## the aqueous conversion of [Mg(C6H5O2)(H2O)4]⁺ (octahedral, singlet, ligand bound by 1 phenolic O and 1 phenolic OH, protonated at coordinated phenolic O) to [Mg(C6H5O2)(H2O)3]⁺ (trigonal bipyramidal, singlet, ligand bound by 1 phenolic O and 1 phenolic OH, protonated at coordinated phenolic O), balanced by liquid water; ligand, in any protonation state: catecholate
ωB97M-V/SMD//B3LYP-D4 with no outer waters results
remark: not checked against measurements
standard Gibbs free energy change at 25 °C: 15.0 kJ/mol

## the aqueous conversion of [Mn(C4H3O6)(H2O)3]⁻ (octahedral, sextet, ligand bound by 1 alcohol O and 2 carboxyl O, protonated at alcohol O) to [Mn(C4H4O6)(OH)(H2O)3]⁻ (octahedral, sextet, ligand bound by 2 carboxyl O, protonated at alcohol O ×2), balanced by liquid water; ligand, in any protonation state: L-tartrate
LC-ωPBE-D3(BJ)/SMD//B3LYP-D4 with no outer waters results
remark: not checked against measurements
standard Gibbs free energy change at 25 °C: 11.8 kJ/mol

## aqueous conversion of [Y(C2H4O7P2)(H2O)4]⁻ (capped trigonal prismatic, singlet, ligand bound by 3 phosphoryl O, protonated at alcohol O) to [Y(C2H5O7P2)(OH)(H2O)5]⁻ (square antiprismatic, singlet, ligand bound by 2 phosphoryl O, protonated at alcohol O and phosphoryl O), balanced by liquid water; ligand, in any protonation state: 1-hydroxyethane-1,1-diphosphonate
ωB97M-V/SMD//B3LYP-D4 with no outer waters results
remark: not checked against measurements
standard Gibbs free energy change at 25 °C: 31.4 kJ/mol

## the aqueous conversion of [Rh(C2H7NO)(H2O)4]³⁺ (octahedral, singlet, ligand bound by 1 alcohol OH and 1 amine N, protonated at coordinated alcohol O) to [Rh(C2H7NO)(H2O)5]³⁺ (octahedral, singlet, ligand bound by 1 amine N, protonated at alcohol O), balanced by liquid water; ligand, in any protonation state: ethanolamine
PBE0-D3(BJ)/SMD//B3LYP-D4 with no outer waters results
remark: not checked against measurements; a structure keeps a stray imaginary mode
standard Gibbs free energy change at 25 °C: 12.0 kJ/mol